DFT results

When C3 Si2 Sn1 (Imm2, No. 44) is calculated with PBE0-1/3 (remark: doubtful: it includes the strain energy of another functional's geometry), the ΔE_mix vs. F-43m SiC and F-43m SnC is 58.01 meV/atom.